{"compound": "initially bare Ge(100), with buckled dimers (p(2×2)), then modified (added O: 1.6 per nm²)", "system": "recoil ejection of GeO from the surface, kick along the outward normal to the group GeO as a whole with ligands that it shared with its neighbours, which has 3 Ge-Ge, 1 Ge-O and 1 O-Ge bonds to the surface and whose Ge lies 0.82 Å below the highest atom, 1.28 nm² cell at 0 K, one trajectory after a recoil of 6.565 eV", "method": "r2SCAN molecular dynamics", "kinetic energy of the GeO along the normal (at 14.96 fs) [eV]": 5.15, "kinetic energy of the GeO along the normal (at 30.94 fs) [eV]": 3.34, "kinetic energy of the GeO along the normal (at 51.82 fs) [eV]": 2.04, "kinetic energy of the GeO along the normal (at 75.73 fs) [eV]": 2.10, "kinetic energy of the GeO along the normal (at 101.35 fs) [eV]": 1.46, "kinetic energy of the GeO along the normal (at 135.63 fs) [eV]": 0.71}